First-principles data

When the reaction O-H* + InMe3 → O-InMe2* + CH4 (InMe3 = trimethylindium) on a-SiO2 (4.1 OH/nm²) (at a gas pressure of 10 Pa, in a 1.45 nm² simulation cell) is calculated with transition-state theory on r2SCAN+rVV10 (remark: this method missed its lab check on sticking probabilities; one patch of a glass that a learned potential made; the slab has a lower form), the Arrhenius E_a of the reaction from the adsorbed state at 250 °C is 0.11 eV, the log10(A / s⁻¹) for the reaction from the adsorbed state at 250 °C is 12.7, the common logarithm of the forward reaction rate coefficient (per second, from the adsorbed state) at 250 °C is 11.6, the log10 of the backward rate constant (s⁻¹) at 250 °C is -2.7 and the log10 of the reaction probability per surface collision at 250 °C is -0.1.
When the reaction N-H* + HfCl4 → N-HfCl3* + HCl at a full inhibitor layer of butanal (bound by butanal → C4H8O*; 0.9 per nm²) on amorphous Si3N4 with 4.3 NH2 and 4.3 NH per nm² (1.16 nm² cell, gas at 10 Pa) is calculated with transition-state theory on HSE06-D3(BJ)//r2SCAN+rVV10 (remark: not checked against measurements; from a constrained structure, not a true saddle; its edge-sharing tetrahedra may be unusually reactive; one patch of a glass that a learned potential made; the slab has a lower form; with estimated vibrations), the Arrhenius E_a of the reaction from the adsorbed state at 250 °C is 0.71 eV, the common logarithm of the forward reaction rate coefficient (per second, from the adsorbed state) at 250 °C is 6.3, the log10 of the backward rate constant (s⁻¹) at 250 °C is 12.4 and the log10 of the reaction probability per surface collision at 250 °C is 0.0.
We ran transition-state theory on r2SCAN+rVV10 on the reaction HfCp(NMe2)3 → C11H22HfN3* + H* (by C-H scission; HfCp(NMe2)3 = (cyclopentadienyl)tris(dimethylamido)hafnium) at a full inhibitor layer of isopropanol (bound by iPrOH → C3H7O* + ½ H2; 4.0 per nm²) on bare W(110) (1.48 nm² cell, gas at 10 Pa) (remark: not checked against measurements; the top may be a constrained point on the way into the layer; with estimated vibrations) and found that its Arrhenius E_a of the reaction from the adsorbed state at 250 °C is 1.57 eV, its log10(A / s⁻¹) for the reaction from the adsorbed state at 250 °C is 8.2, its common logarithm of the forward reaction rate coefficient (per second, from the adsorbed state) at 250 °C is -6.9, its log10 of the backward rate constant (s⁻¹) at 250 °C is 7.8 and its log10 of the reaction probability per surface collision at 250 °C is -19.5.